the reaction RuCl* → Ru* + Cl* on Al/Ru-terminated RuAl(110) by r2SCAN+rVV10//rev-vdW-DF2 (remark: this method puts whole depositions too far uphill; the slab's lower magnetic state isn't used) → reaction energy (each species adsorbed separately) 0.22 eV
SiF3-Ge(GeH3)3 + H2O2 reaction in water (Si–Ge bond oxidation, cluster model of SiGe), stepwise oxidative pathway, 1 M etchant, 3 added explicit waters by LC-ωPBE-D3(BJ)/SMD//B3LYP-D4 (remark: this method missed its lab check; the change with temperature is unreliable; ωB97M-V's barriers for Ge and SiGe are far above those from measured etch rates) → log10 of the Eyring rate per bond in s⁻¹ (80 °C, 1 mol/L of etchant) -1.7
gaseous YH(tBu)2, name: bis(tert-butyl)hydridoyttrium by G0W0@ωB97X-D3(BJ)//ωB97X-D3(BJ) (remark: not checked against measurements) → binding energy of occupied level 1 (counted from the highest, with levels of like energy grouped) 7.5 eV, binding energy of occupied level 2 (counted from the highest, with levels of like energy grouped) 8.8 eV, binding energy of occupied level 3 (counted from the highest, with levels of like energy grouped) 11.8 eV, binding energy of occupied level 4 (counted from the highest, with levels of like energy grouped) 13.2 eV, binding energy of occupied level 5 (counted from the highest, with levels of like energy grouped) 13.5 eV, binding energy of occupied level 6 (counted from the highest, with levels of like energy grouped) 13.9 eV
slab of Si0.5Ge0.5(100)-(2×1) with one Cl at each end of every surface dimer, one impact of a neutral 35 eV Ar atom, normal incidence, aimed at a point 0.1 Å from the middle of the widest gap between the top atoms, trajectory passing 1.85 Å from a Ge atom 1.2 Å below the top and 0.23 Å from a Ge atom 2.5 Å below the top, slab at 0 K, depth measured down from the host's highest atom, negative above it by r2SCAN molecular dynamics (remark: the slab is thin for this impact; one trajectory, not a mean) → depth of the projectile (at 1 fs) -4.56 Å, depth of the projectile (at 6 fs) -3.91 Å, depth of the projectile (at 11 fs) -3.26 Å, depth of the projectile (at 16 fs) -2.61 Å, depth of the projectile (at 21.1 fs) -1.96 Å, depth of the projectile (at 26.2 fs) -1.31 Å
reaction Mo(CH2CHCH2)Cp(CO)2* → Mo(CH2CHCH2)(CO)2* + (Cp)* on Mo(321) by rev-vdW-DF2 (remark: this method missed its lab check) → energy of the transition state relative to the gas-phase reactant -5.16 eV
AlN (aluminum nitride) (P63mc), ordered alloy with Si substituting for 1 of 8 N atoms, hexagonal wurtzite, P3m1-symmetric Al8N7Si cell with no net charge, stretched along [0001], free of lateral and shear stress by r2SCAN meta-GGA → transverse strain (along [2-1-10], at 10.6% tensile strain) -1.6 %, transverse strain (along [2-1-10], at 11.2% tensile strain) -1.7 %
α-quartz silica, point defect F_i, N↑ − N↓ equivalent to 0 μB at q = +1 and 1 μB at q = 0, higher-lying local minimum at q = +1 by DD-r2SCAN (remark: the same atoms are lower as another defect; one vibration describes it poorly; from an extrapolated curve; such values missed their lab check) → Huang Rhys factor (charge +1, from the geometry of charge 0) 93
NbSi2 (niobium disilicide) (P6222), O_i diffusion, fastest diffusion direction, in the (001) plane, p(H2O) = p(H2) = 1 bar, assuming a dilute solution and no compound formation by PBEsol + harmonic transition-state theory on rescaled r2SCAN geometries and vibrations (remark: not checked against measurements; reaching this path from the most stable site may cost more) → log10 of the permeability in atoms/(m s) (100 °C) -14.7, log10 of the permeability in atoms/(m s) (400 °C) 0.5, log10 of the permeability in atoms/(m s) (800 °C) 7.8
argutite (germania), point defect Ni_Ge, charge -1, spin 1/2, about D2h symmetry, nucleus: Ge with 6 O at 1.87 to 1.94 Å, 3.4 Å from the atom with the most spin, mean of 4 alike by DD-PBE0 on HSE06 geometries → quadrupole coupling eQVzz/h of ⁷³Ge 14.9 MHz, net spin on the atom (in its Voronoi cell) 0.001 electrons
HfZrO4 (HZO) (Pc), Si_Hf–Si_Hf center, polar orthorhombic phase, Hf and Zr in alternate (001) planes, charge -1, spin 1/2, about C1 symmetry, nucleus: Si with 4 O at 1.66 to 1.70 Å, part of the defect, 3.55 Å from the atom with the most spin by r2SCAN on HSE06 geometries (remark: this charge is never the stable one; the isotropic part lacks core polarization) → isotropic ²⁹Si hyperfine coupling a 0.50 MHz, axial ²⁹Si hyperfine coupling b (A∥ = a + 2b) -0.27 MHz
reaction H2O* → OH* + H* on Ir(211) precovered with 1.6 hfac per nm², 1.82 nm² cell, hfac: hexafluoroacetylacetonate by optB88-vdW//rev-vdW-DF2 (remark: the same calculation in rev-vdW-DF2 missed its lab check on clean surfaces' barriers; the clean surface's cell may differ in width) → energy of the transition state less that on the clean surface, both relative to the gas -0.06 eV
MgF2 (110), ligand transfer F* + HCOOH → HCOO* + HF, which hands HCOO to a top Mg atom (originally bonded to 5 F), 1.58 nm² slab cell by r2SCAN+rVV10 (remark: not checked against measurements) → adsorption energy before reaction (negative if bound) -1.57 eV, reaction energy (from the separated reactants to the separated products) -0.38 eV, reaction energy (from the separated reactants to the adsorbed products, before desorption) -1.68 eV, desorption energy of the gaseous product 1.29 eV
amorphous In-Zn oxide (In:Zn = 1:3), O atom (bonded to 1 In and 3 Zn; 3.35 Å from the defect) at an O vacancy (charge +2; the missing O was bonded to 4 Zn; nearest metals Zn at 2.2 Å, Zn at 2.4 Å, Zn at 2.5 Å, Zn at 2.8 Å and Zn at 3.5 Å) by r2SCAN meta-GGA (remark: not checked against measurements; a learned potential made the glass; without the cell's charged background, about 0.2 eV higher per unit of positive charge; with the core hole its sign may differ) → initial-state O 1s binding-energy shift (relative to its element's mean in the defect-free film) -0.17 eV, initial-state O 1s binding-energy shift (relative to the same atom without the defect) 0.27 eV
gas-phase reaction Al(OH)2Cl + H2O → Al(OH)3 + HCl by PW6B95-D3(BJ)//ωB97X-D3(BJ) → reaction enthalpy at 298 K 21.7 kJ/mol
HfO2 (hafnia) (Pca21), C_O–Zr_Hf center, charge -1, spin 1/2, on the O site with 4 Hf at a mean 2.18 Å, about C1 symmetry, nucleus: C with 3 Hf at 2.13 to 2.22 Å and 1 Zr at 2.19 Å, part of the defect and with the most spin by r2SCAN on HSE06 geometries (remark: this charge is never the stable one; the electron may be partly the host's own) → net spin on the atom (in its Voronoi cell) 0.657 electrons
SiH3N(CH3)2(ads) on Mo3Si(110) with Si termination and a precoverage of 8.9 Si/nm², slab cell with a surface area of 1.35 nm² by r2SCAN+rVV10//rev-vdW-DF2 (remark: the same calculation in rev-vdW-DF2 missed its lab check on clean surfaces) → adsorption energy (negative if bound) -1.15 eV
ZrF4* + AlI2* → AlFI2* + ZrF3* over Al-terminated ZrAl3(110) in the D0_23 structure by optB88-vdW//rev-vdW-DF2 (remark: this method puts whole depositions too far uphill) → reaction energy (each species adsorbed separately) 0.52 eV
amorphous In-Ga oxide (In:Ga = 1:5), Ga atom (bonded to 4 O; 1.89 Å from the defect) at an O vacancy (charge +2; the missing O was bonded to 3 Ga; nearest metals Ga at 1.8 Å, Ga at 1.9 Å, Ga at 3.3 Å, Ga at 3.5 Å and Ga at 3.6 Å) by r2SCAN meta-GGA (remark: such values missed their lab check; a learned potential made the glass; includes a lasting rearrangement of the glass) → quadrupole coupling C_Q of ⁷¹Ga -17.9 MHz, field-gradient asymmetry η 0.72
amorphous multicomponent oxide with In, Ga and Zn cations in a mole ratio of 5:1:3, In atom (neighbours O at 2.04, 2.11, 2.22 and 2.23 Å; H at 1.84 Å; nearest metal In at 3.14 Å; 1.84 Å from the defect) at an O vacancy with one H 2.5 Å away (charge -1; as H on metal; the missing O was bonded to 2 In, 1 Ga and 1 Zn; the metals nearest to the vacant site are In at 1.8 Å, In at 1.9 Å, In at 2.7 Å, In at 3.3 Å and Ga at 3.6 Å) by LAK on r2SCAN geometries (remark: such values missed their lab check, which had only other elements; a learned potential made the glass; it may ionize in a larger cell; metals trap two of the electrons, and in HSE06 such forms are almost never as stable as charge +1) → quadrupole coupling C_Q of ¹¹⁵In 273 MHz, field-gradient asymmetry η 0.57
monolayer boron phosphide on a polar monolayer of CuInP2Se6, 2×2 on 1×1 cells, the polar layer strained to fit, the polar layer's dipole towards boron phosphide, which lies on its side with the Cu by HSE06 on r2SCAN+rVV10 geometries (remark: not checked against measurements) → computed band gap 1.30 eV
amorphous indium gallium oxide with an atomic In:Ga ratio of 1:2, O atom (bonded to 1 In and 3 Ga; 3.13 Å from the defect) at an O vacancy (charge 0; the missing O was bonded to 3 In and 1 Ga; nearest metals Ga at 1.8 Å, In at 2.0 Å, In at 2.0 Å, In at 2.8 Å and In at 3.6 Å) by r2SCAN meta-GGA (remark: not checked against measurements; a learned potential made the glass; with the core hole its sign may differ) → initial-state O 1s binding-energy shift (relative to its element's mean in the defect-free film) 0.03 eV, initial-state O 1s binding-energy shift (relative to the same atom without the defect) -0.03 eV
GaSb (gallium antimonide) (F-43m), knocked-on antimony atom, 4-fold coordinated by Ga, 144 atoms in the cell, 0 K, knock-on direction ≈3° from [110] and 33° from an outward bond vector, Sb atom 4.3 Å ahead and 0.2 Å off that line by r2SCAN molecular dynamics (remark: not checked against measurements; from the kinematics of one head-on collision with a free atom) → minimum Xe ion energy to give the threshold recoil (for any lasting damage) 15.0 eV, minimum electron energy to give the threshold recoil (for any lasting damage) 543 keV
Pd_Ta substitutional defect in amorphous Ta75Si25, averaged over sites by PBEsol on r2SCAN geometries (remark: not checked against measurements; a learned potential made the glass; sites were chosen for an easy hop of the host's atom) → binding energy to a neighbouring Ta vacancy (positive if they attract) 0.14 eV, barrier to hop into a neighbouring Ta vacancy 0.67 eV, activation energy of the vacancy hop relative to Ta's own (barrier difference less binding) 0.13 eV
reactant complex (RC) for the insertion reaction WBr5 + GeH2 → W(GeH2Br)Br4 in the gas phase, doublet spin state by PW6B95-D3(BJ)//ωB97X-D3(BJ) (remark: not checked against measurements; strong spin-orbit coupling is left out) → enthalpy at 298 K relative to the separated reactants -136.1 kJ/mol
individual aluminum adatom on the surface of monolayer 1T-PtS2 by rev-vdW-DF2 (remark: the same calculation in r2SCAN+rVV10 missed its lab check on barriers; the adatom is metastable, as it's lower once it enters or rearranges the surface; it may sink or react before it hops; the program warned about an electronic state) → hopping diffusion barrier in the easiest direction 0.320 eV
amorphous indium gallium oxide with an atomic In:Ga ratio of 2:1, In atom (bonded to 5 O; 3.21 Å from the defect) at an O vacancy holding one H (charge -1; as H on metal; the missing O was bonded to 2 In and 1 Ga; nearest metals Ga at 1.9 Å, In at 2.1 Å, In at 2.3 Å, In at 3.2 Å and Ga at 3.3 Å) by r2SCAN meta-GGA (remark: such values missed their lab check, which had only other elements; a learned potential made the glass; metals trap two of the electrons, and in HSE06 such forms are almost never as stable as charge +1) → quadrupole coupling C_Q of ¹¹⁵In -164 MHz, field-gradient asymmetry η 0.74
the reaction AlH3(N(CH3)3)* → AlH2(N(CH3)3)* + H* on Al/Sc-terminated Al3Sc(111) precovered with 5.2 I per nm², 1.16 nm² cell by harmonic transition-state theory on r2SCAN+rVV10//rev-vdW-DF2 (remark: the same calculation in rev-vdW-DF2 missed its lab check on clean surfaces' barriers; the layer rearranges into a higher form than its reference, and a lower one may exist; may be too fast, as any rise to the separated fragments isn't counted) → log10 of the forward rate constant in s⁻¹ (200 °C) 10.8, log10 of the forward rate constant in s⁻¹ (300 °C) 11.1, log10 of the forward rate constant in s⁻¹ (400 °C) 11.2
β-PbF2(111), ligand transfer F* + SiCl2(CH3)2 → Cl* + SiFCl(CH3)2, which hands Cl to a top Pb atom (originally bonded to 7 F), 1.35 nm² cell by ωB97M-V//r2SCAN+rVV10 (remark: not checked against measurements) → adsorption energy before reaction (negative if bound) -0.69 eV
amorphous multicomponent oxide with In, Ga and Zn cations in a mole ratio of 1:4:1, O atom (bonded to 1 In, 2 Ga and 1 Zn; 2.82 Å from the defect) at interstitial H (charge -1; as H on metal; nearest metals Ga at 1.6 Å, Ga at 2.1 Å, In at 3.1 Å, Ga at 3.3 Å and Ga at 3.4 Å) by r2SCAN meta-GGA (remark: not checked against measurements; a learned potential made the glass; usually not the lowest form at this charge; includes a lasting rearrangement of the glass; without the cell's charged background, about 0.2 eV higher per unit of positive charge; with the core hole its sign may differ) → initial-state O 1s binding-energy shift (relative to its element's mean in the defect-free film) 0.27 eV, initial-state O 1s binding-energy shift (relative to the same atom without the defect) 0.16 eV
single Ge interstitial in silicon-rich amorphous SiN:H with 13% H content, +4 charge state, Fermi level at the middle of the gap, averaged over supercells using the most stable site in each by r2SCAN meta-GGA (remark: not checked against measurements; the glass is a bond-switching model) → solution energy (against bulk Ge) 7.50 eV, solution energy (against a free Ge atom) 3.62 eV
Be_W substitutional defect in amorphous W2C, averaged over sites by RPBE on r2SCAN geometries (remark: not checked against measurements; a learned potential made the glass; sites were chosen for an easy hop of the host's atom) → barrier to hop into a neighbouring W vacancy 0.34 eV
amorphous gallium zinc oxide with an atomic Ga:Zn ratio of 2:1, O atom (bonded to 2 Ga and 1 Zn; 3.48 Å from the defect) at interstitial H (charge -1; as a hydroxyl; nearest metals Zn at 2.2 Å, Zn at 2.5 Å, Ga at 2.5 Å, Ga at 2.7 Å and Ga at 2.7 Å) by HSE06 on r2SCAN geometries (remark: such values missed their lab check; a learned potential made the glass; the structure isn't a minimum in HSE06; metals trap two of the electrons; includes a lasting rearrangement of the glass) → quadrupole coupling C_Q of ¹⁷O 5.41 MHz